DFT results

HSE06 hybrid DFT run on wurtzite AlN (P63mc), Be on Al's site next to a vacancy of Al, charge -1, spin 3/2, about Cs symmetry, nucleus: Al with 4 N at 1.87 to 1.91 Å, 3.67 Å from the atom with the most spin, mean of 2 alike (remark: a state with opposed spins is lower; the ground state is unsure; the isotropic part lacks core polarization) finished: a_iso(²⁷Al) = -8.79 MHz, ²⁷Al dipolar hyperfine coupling b (A_∥ = a_iso + 2b) = 0.35 MHz
PBEsol on HSE06 geometries run on α-Al2O3 (R-3c), interstitial Ta, charge +2, spin 1/2, about Ci symmetry, nucleus: Al with 6 O at 1.77 to 2.22 Å, 2.33 Å from the atom with the most spin, mean of 2 alike (remark: this charge is never the stable one; the isotropic part lacks core polarization) finished: a_iso(²⁷Al) = -22.8 MHz, ²⁷Al dipolar hyperfine coupling b (A_∥ = a_iso + 2b) = -0.71 MHz